Calculated properties

Calculations on La6MoO12 (space group R-3) with DFT-r2SCAN yield a volumetric mass density of 6.139 g/cm^3, an average nearest-neighbor distance ⟨d_NN⟩ of 2.188 Å, a lattice constant a of 10.29 Å, a unit-cell parameter c of 9.929 Å and an average distance from the La site to its 6 nearest neighbors of 2.454 Å.
With DFT-r2SCAN, we obtain for LaZnNb2O7Cl (space group P4/mmm) a volumetric mass density of 5.032 g/cm^3, an average nearest-neighbor distance ⟨d_NN⟩ of 2.050 Å, a lattice constant a of 3.867 Å, a unit-cell parameter c of 11.86 Å and an average distance from the Zn site to its 2 nearest neighbors of 1.875 Å.
With DFT-r2SCAN, we obtain for TiV3In2B2 (space group P3m1) a volumetric mass density of 6.485 g/cm^3, an average nearest-neighbor distance ⟨d_NN⟩ of 2.309 Å, a lattice constant a of 3.115 Å, a unit-cell parameter c of 13.77 Å and an average distance from the B site to its 6 nearest neighbors of 2.110 Å.
Calculations on CClN (space group R3m) with HSE06+D3 yield a volumetric mass density of 1.595 g/cm^3, an average nearest-neighbor distance ⟨d_NN⟩ of 1.306 Å, a lattice constant a of 6.266 Å, a unit-cell parameter c of 5.644 Å and an average distance from the Cl site to its first coordination shell of 1.605 Å.